First-principles data

ωB97M-V//ωB97X-D3(BJ) run on gas-phase dissociative electron attachment e⁻ + Si(allyl)Cl3 → SiCl3 + allyl⁻ (remark: not checked against measurements) finished: thermochemical threshold energy at 0 K = 2.88 eV
harmonic transition-state theory on rev-vdW-DF2 run on SiClI* dissociation to SiCl* + I* over Si-terminated TiSi(210) (lattice constants b < c < a) (remark: this method missed its lab check on barriers) finished: log10 of the forward rate constant in s⁻¹ (200 °C) = 11.3, log10 of the forward rate constant in s⁻¹ (300 °C) = 11.5, log10 of the forward rate constant in s⁻¹ (400 °C) = 11.7, log10 of the backward rate constant in s⁻¹ (300 °C, per site at unit coverages) = 12.4
ωB97M-V/SMD//B3LYP-D4 run on the aqueous cleavage of the Si-N bond of Si(NH2)3-NH2 (a cluster model of silicon nitride) by HCl, 3 further explicit waters, etchant at 1 mol/L, its parts already together, direct path with no adduct (remark: this method missed its lab check) finished: Gibbs energy of the reactant complex relative to the separated reactants (25 °C) = -38.2 kJ/mol, Gibbs energy of the transition state relative to the separated reactants (Si-Cl forms and Si-N breaks, 25 °C) = 11.3 kJ/mol, Gibbs energy of the product complex relative to the separated reactants (25 °C) = -57.2 kJ/mol
ωB97M-V/C-PCM//B3LYP-D4 run on aqueous cleavage of the Si-O bond of SiF2-O in the ring SiF2O(SiH2O)3 (a cluster model of SiO2) by water, neat H₂O, associative path, 3 added explicit H₂O (remark: this method missed its lab check; the change with temperature is unreliable) finished: log10 of the Eyring rate per bond in s⁻¹ (80 °C, in pure water) = 3.2, log10 of the Eyring rate per bond in s⁻¹ (160 °C, in pure water) = 3.3
scalar-relativistic LDA run on two-atom system of uncharged Ru and Pd in free space, CM-frame energies, classical scattering off the repulsive wall of the lowest electronic state found (remark: not checked against measurements) finished: momentum-transfer cross section (at 100 eV) = 4.58 Å², momentum-transfer cross section (at 300 eV) = 3.05 Å², momentum-transfer cross section (at 1000 eV) = 1.80 Å², momentum-transfer cross section (at 3000 eV) = 0.990 Å²
LAK on r2SCAN geometries run on amorphous InGaO_x (In/Ga = 1/1), O atom (neighbours Ga at 1.85 Å (which has 4 O), Ga at 1.86 Å (3 O), In at 2.16 Å (5 O); 2.89 Å from the defect) at an O vacancy (charge +1; the missing O was bonded to 3 Ga; nearest metals Ga at 2.0 Å, Ga at 2.0 Å, Ga at 2.4 Å, In at 3.4 Å and Ga at 3.7 Å) (remark: not checked against measurements; a learned potential made the glass; it may ionize in a larger cell; this form is never the stable one in HSE06) finished: isotropic ¹⁷O hyperfine coupling = -95.0 MHz, principal ¹⁷O hyperfine value (smallest in size) = -87.0 MHz, principal ¹⁷O hyperfine value (middle in size) = -87.0 MHz, principal ¹⁷O hyperfine value (largest in size) = -111 MHz
PBE0-D3(BJ)//ωB97X-D3(BJ) run on gaseous BMe2(NMe3), name: dimethyl(trimethylamine)boron (remark: not checked against measurements) finished: vertical ionization energy = 5.16 eV, adiabatic ionization energy = 4.27 eV
r2SCAN ΔSCF on r2SCAN+rVV10 geometries run on Cu(111) (clean surface), Ge atom (bonded to 4 F, and to Cu of the surface) of intact adsorbed GeF4, adsorbate coverage of 1.14 per nm² (remark: not checked against measurements; a 3p hole stands in for the 3d one; at best metastable, as a reacted form is lower) finished: core-level Ge 3d5/2 binding-energy shift (relative to Ge bonded to 4 F in gaseous GeF4, after adding the adsorbate-free surface's work function) = -6.17 eV, initial-state part of the Ge 3d5/2 shift (relative to Ge bonded to 4 F in gaseous GeF4, after adding the adsorbate-free surface's work function) = -2.47 eV, final-state (screening) part of the Ge 3d5/2 shift (relative to Ge bonded to 4 F in gaseous GeF4, after adding the adsorbate-free surface's work function) = -3.70 eV
LAK on r2SCAN geometries run on underdense amorphous InGaZnO₄ of density 4.75 g/cm³, O atom (bonded to 1 In, 1 Ga and 1 Zn; 3.02 Å from the defect) at interstitial H (charge -1; as H on metal; nearest metals Zn at 1.6 Å, In at 2.1 Å, Zn at 2.1 Å, Ga at 3.0 Å and In at 3.2 Å) (remark: such values missed their lab check; a learned potential made the glass; usually not the lowest form at this charge) finished: quadrupole coupling C_Q of ¹⁷O = 3.83 MHz
r2SCAN+rVV10 run on Ge(100)-(2×1) with 0.5 ML OH and 0.5 ML H (one of each on every dimer, OH all on one side of the row), band of the torsion of CH3 bonded to N (mixed with the skeletal bend at Hf bonded to three N and O; 2 modes per cell) at the reacting site after the step O-H* + Hf(NMe2)4 → O-Hf(NMe2)3* + HNMe2, 1.3 nm² supercell (remark: the product may have lower forms) finished: harmonic wavenumber (intensity-weighted mean) = 309 cm-1, harmonic wavenumber with D in place of H = 265 cm-1
hybrid DFT (HSE06) run on hydrogen interstitial (H_i) in a-In-Ga-Zn-O with In:Ga:Zn = 5:1:3, mean over 8 sites with 1 In + 1 Zn around the site, Fermi level at the conduction band minimum, against ½H2 (remark: a learned potential made the glass; not checked against measurements) finished: formation energy (charge -1, counting only the hydride at -1) = 1.34 eV
RPBE + transition-state theory with r2SCAN vibrations run on Ta₂Si in I4/mcm, Taᵢ defect (remark: the same calculation in r2SCAN missed its lab check on diffusion in compounds; its lowest form is Ta on Si's site plus Si interstitial) finished: log10 of the defect's own diffusion coefficient in cm²/s at 300 °C (in the basal plane) = -15.5